* RbAlF<sub>2</sub>Cl<sub>2</sub> (No. 123): DFT-r2SCAN second-order elastic constant C<sub>44</sub> 34.25 GPa, ν<sub>VRH</sub> 0.235, polycrystalline longitudinal sound velocity 5.838 km/s, v<sub>t</sub> (polycrystal) 3.434 km/s, Debye characteristic temperature from elastic data 423.9 K